DFT-r2SCAN gives monoclinic Cu1 F5 Pu1 (C2/c, #15) a Cu–F nearest-neighbor distance of 1.93 Å and a Pu–F nearest-neighbor distance of 2.21 Å.

DFT-r2SCAN predicts that trigonal Ca1 In1 Ir1 O6 (P-31c, #163) has an Ir–O nearest-neighbor distance of 1.90 Å, an In–O nearest-neighbor distance of 2.16 Å and a Ca–O nearest-neighbor distance of 2.37 Å.

DFT-r2SCAN predicts that orthorhombic B6 Ru8 Y3 (Fmmm, #69) has a Ru–B nearest-neighbor distance of 2.11 Å and an Y–B nearest-neighbor distance of 2.97 Å.

DFT-r2SCAN predicts that orthorhombic As4 Ba1 Ni2 (Fddd, #70) has a Ni–As nearest-neighbor distance of 2.29 Å and a Ba–As nearest-neighbor distance of 3.41 Å.

r2SCAN+rVV10 predicts that Rb2TlCaCl5 (P4/mmm) has a Ca–Cl nearest-neighbor distance of 2.58 Å, a Tl–Cl nearest-neighbor distance of 3.03 Å and a Rb–Cl nearest-neighbor distance of 3.27 Å.

DFT-r2SCAN gives CaPt4Ag (F-43m) a minimum Pt–Pt interatomic distance of 2.66 Å, a Ca–Pt nearest-neighbor distance of 3.12 Å and a Pt–Ag nearest-neighbor distance of 3.12 Å.

DFT-r2SCAN predicts that hexagonal Au1 Mg3 Pt2 Sc3 (P-62m, #189) has a Mg–Au nearest-neighbor distance of 2.68 Å, a Mg–Pt nearest-neighbor distance of 2.71 Å and a Sc–Pt nearest-neighbor distance of 2.91 Å.

DFT-r2SCAN gives tetragonal Cu6 Pt1 Zn1 (P4/mmm, #123) a minimum Cu–Cu interatomic distance of 2.54 Å, a Cu–Zn nearest-neighbor distance of 2.56 Å and a Pt–Cu nearest-neighbor distance of 2.59 Å.

DFT-r2SCAN gives monoclinic Mn1 Rh1 Zn1 (Cm, #8) a Mn–Rh nearest-neighbor distance of 2.60 Å and a Mn–Zn nearest-neighbor distance of 2.63 Å.

DFT-r2SCAN gives Y3Cu4Ge4 (Immm) a Cu–Ge nearest-neighbor distance of 2.47 Å and an Y–Ge nearest-neighbor distance of 2.93 Å.

r2SCAN+rVV10 gives monoclinic P2 Pd1 Sn4 (P2/m, #10) a Sn–P nearest-neighbor distance of 2.57 Å and a Pd–Sn nearest-neighbor distance of 2.63 Å.

DFT-r2SCAN predicts that La8Ni2Ru (C2/m) has a La–Ni nearest-neighbor distance of 2.65 Å and a La–Ru nearest-neighbor distance of 2.75 Å.

DFT-r2SCAN gives La3Ag4Zn4 (Immm) a minimum Zn–Zn interatomic distance of 2.59 Å, an Ag–Zn nearest-neighbor distance of 2.61 Å and a La–Zn nearest-neighbor distance of 3.28 Å.

r2SCAN+rVV10 predicts that tetragonal Bi2 Y1 (I4/mcm, #140) has a minimum Bi–Bi interatomic distance of 3.14 Å and an Y–Bi nearest-neighbor distance of 3.26 Å.

r2SCAN+rVV10 predicts that C10H4F2O2S (Pnma) has a C–H nearest-neighbor distance of 1.08 Å, a C–F nearest-neighbor distance of 1.35 Å, a minimum C–C interatomic distance of 1.36 Å, a C–O nearest-neighbor distance of 1.37 Å and a C–S nearest-neighbor distance of 1.71 Å.

DFT-r2SCAN predicts that tetragonal Pt12 Sn3 Ti1 (P4/mmm, #123) has a minimum Pt–Pt interatomic distance of 2.74 Å, a Ti–Pt nearest-neighbor distance of 2.74 Å and a Pt–Sn nearest-neighbor distance of 2.82 Å.

r2SCAN+rVV10 gives SmPuSbI2 (P3m1) a Sm–Sb nearest-neighbor distance of 3.07 Å, a Pu–Sb nearest-neighbor distance of 3.11 Å, a Pu–I nearest-neighbor distance of 3.20 Å and a Sm–I nearest-neighbor distance of 3.20 Å.

DFT-r2SCAN gives K2NaBiF6 (P21/c) a Bi–F nearest-neighbor distance of 2.26 Å, a Na–F nearest-neighbor distance of 2.29 Å and a K–F nearest-neighbor distance of 2.65 Å.

r2SCAN+U predicts that monoclinic O8 Ta3 V1 (Cm, #8) has a Ta–O nearest-neighbor distance of 1.78 Å and a V–O nearest-neighbor distance of 1.98 Å.

DFT-r2SCAN predicts that MnCu8 (I4/mmm) has a minimum Cu–Cu interatomic distance of 2.52 Å and a Mn–Cu nearest-neighbor distance of 2.58 Å.

r2SCAN+rVV10 gives C12H11ClN2O3 (P21) a H–O nearest-neighbor distance of 0.98 Å, a H–N nearest-neighbor distance of 1.04 Å, a C–H nearest-neighbor distance of 1.08 Å, a C–O nearest-neighbor distance of 1.24 Å, a C–N nearest-neighbor distance of 1.29 Å and a minimum C–C interatomic distance of 1.36 Å.

r2SCAN+U predicts that tetragonal Mn1 O4 Tb1 (I4$_1$/amd, #141) has a Mn–O nearest-neighbor distance of 1.69 Å and a Tb–O nearest-neighbor distance of 2.32 Å.

DFT-r2SCAN gives MgTiRh4Zn2 (P4/mmm) a Rh–Zn nearest-neighbor distance of 2.60 Å, a Ti–Rh nearest-neighbor distance of 2.60 Å and a Mg–Rh nearest-neighbor distance of 2.64 Å.

DFT-r2SCAN predicts that ScNbZn17 (R3m) has a minimum Zn–Zn interatomic distance of 2.45 Å, a Nb–Zn nearest-neighbor distance of 2.85 Å and a Sc–Zn nearest-neighbor distance of 3.03 Å.

DFT-r2SCAN predicts that Hf3Nb3Ru10B4 (Amm2) has a Ru–B nearest-neighbor distance of 2.20 Å, a Nb–Ru nearest-neighbor distance of 2.64 Å, a Nb–B nearest-neighbor distance of 2.68 Å and a Hf–B nearest-neighbor distance of 2.70 Å.

r2SCAN+rVV10 gives Cs2AuZnO (P21/m) a Zn–O nearest-neighbor distance of 1.86 Å, an Au–Zn nearest-neighbor distance of 2.55 Å and a Cs–O nearest-neighbor distance of 2.93 Å.

DFT-r2SCAN predicts that orthorhombic O6 S1 Sr3 (Cmc2$_1$, #36) has a S–O nearest-neighbor distance of 1.48 Å and a Sr–O nearest-neighbor distance of 2.27 Å.

DFT-r2SCAN predicts that tetragonal Ca1 Hf1 Ir2 Ta1 (I-4m2, #119) has a minimum Ir–Ir interatomic distance of 2.58 Å, a Hf–Ir nearest-neighbor distance of 2.62 Å, a Ta–Ir nearest-neighbor distance of 2.62 Å and a Ca–Ir nearest-neighbor distance of 3.40 Å.

r2SCAN+rVV10 predicts that trigonal Cd1 Cl6 Tl1 Tm1 (P-31c, #163) has a Tm–Cl nearest-neighbor distance of 2.60 Å, a Cd–Cl nearest-neighbor distance of 2.63 Å and a Tl–Cl nearest-neighbor distance of 3.15 Å.

DFT-r2SCAN predicts that triclinic Cs2 O14 Po2 U3 (P-1, #2) has a U–O nearest-neighbor distance of 1.82 Å, a Po–O nearest-neighbor distance of 2.00 Å and a Cs–O nearest-neighbor distance of 2.96 Å.

DFT-r2SCAN gives Ac2AuIrO8 (P-1) an Ir–O nearest-neighbor distance of 1.84 Å, an Au–O nearest-neighbor distance of 2.00 Å and an Ac–O nearest-neighbor distance of 2.51 Å.

DFT-r2SCAN gives monoclinic Cu4 Pd2 Y3 (C2/m, #12) a minimum Cu–Cu interatomic distance of 2.37 Å, a Pd–Cu nearest-neighbor distance of 2.51 Å, an Y–Pd nearest-neighbor distance of 3.00 Å and an Y–Cu nearest-neighbor distance of 3.01 Å.